{"compound": "TaAl3", "space_group": "I4/mmm", "system": "D022 structure, under a constant hydrostatic pressure of 4 GPa", "method": "DFT-r2SCAN", "a [Å]": 3.800, "cell parameter along the c axis [Å]": 8.419}
{"compound": "gaseous SnEtCl", "system": "name: chloro(ethyl)tin", "method": "binary-encounter-Bethe (BEB) theory on G0W0 levels//ωB97X-D3(BJ)", "remark": "not checked against measurements", "electron energy at the peak of the ionisation cross section [eV]": 62}